DFT results

Nb₅Se₄ (I4/m), vanadium-for-Nb substitution (7-fold site), substituted fraction x = 1/15 by r²SCAN => substitutional energy 0.3 eV
titanium(II) sulfide (P6₃/mmc), Mg-for-Ti substitution (Mg_Ti), substituted fraction x = 1/18 by r²SCAN => substitutional energy 0.9 eV
Cd₂MnSbO₆ (C2/m), Zn-for-Cd substitution (Zn_Cd), substituted fraction x = 1/8 by r²SCAN (remark: not the ground state) => substitutional energy -0.2 eV
AlB2-type manganese diboride, As-for-Mn substitution (As_Mn), substituted fraction x = 1/8 by PBEsol (remark: not the ground state; doubtful: it relaxed to a cell whose proportions differ from the given one's by over 8%) => substitutional energy 5.5 eV
Mg₇Sn (I4/mmm), Al-for-Sn substitution (Al_Sn), substituted fraction x = 1/9 by LDA (remark: doubtful: it includes the strain energy of another functional's geometry) => substitutional energy 0.6 eV
monoclinic AlNbO4 (C2/m), Au substituting for Nb, 1 in 6 by r2SCAN+rVV10 => substitutional energy 12.9 eV
Cd₄Hg₃S₅Se₂ (Cm), As-for-S substitution (As_S) (site 4 of 5), substituted fraction x = 1/15 by r2SCAN+D3(BJ) (remark: doubtful: it includes the strain energy of another functional's geometry) => substitutional energy 1.7 eV
gittinsite (CaZrSi₂O₇), Ga-for-Si substitution (Ga_Si), substituted fraction x = 1/6 by r²SCAN => substitutional energy 5.8 eV
HfZrTa₂Se₈ (Cm), vanadium-for-Ta substitution (site 2 of 2), substituted fraction x = 1/4 by r²SCAN (remark: doubtful: it includes the strain energy of another functional's geometry) => substitutional energy -0.2 eV
TaNbW₂Co₈ (P3m1), Ni-for-Co substitution (Ni_Co) (site 2 of 4), substituted fraction x = 1/24 by r²SCAN (remark: doubtful: the cells may be in different spin or electronic states, so their differences needn't come from the stated change) => substitutional energy -0.1 eV
CaPd₃V₄O₁₂ (Im3̄), Ta-for-vanadium substitution (Ta_V), substituted fraction x = 1/8 by PBEsol => substitutional energy -1.5 eV
monoclinic LaBS3 (C2/m), Zn substitutional on B, 1 in 8 by r²SCAN => substitutional energy 0.9 eV
MgLaCuGa (F4̄3m), Ag-for-Mg substitution (Ag_Mg), substituted fraction x = 1/8 by HSE06 => substitutional energy 0.3 eV
In₇Te₁₀ (R32), Fe-for-In substitution (Fe_In) (site 1 of 3), substituted fraction x = 1/14 by PBEsol (remark: doubtful) => substitutional energy 2.0 eV
Ca₄PBr₅ (C2/m), Sb-for-P substitution (Sb_P), substituted fraction x = 1/4 by BEEF-vdW (remark: doubtful: it includes the strain energy of another functional's geometry) => substitutional energy 1.0 eV
chalcopyrite cadmium germanium diphosphide (I4̄2d), Bi-for-P substitution (Bi_P), substituted fraction x = 1/16 by r²SCAN => substitutional energy 1.2 eV